Simulation summary

Crystal  Symmetry  Functional  Hill-averaged shear modulus GH [GPa]  Polycrystalline Young's modulus (Hill) [GPa]  c11 [GPa]  c12 [GPa]  c13 [GPa]  c33 [GPa]
MgY₂Au  P4/mmm  MACE-MPA-0 (machine-learned potential)  24.56  63.77  87.42  47.32  42.37  54.34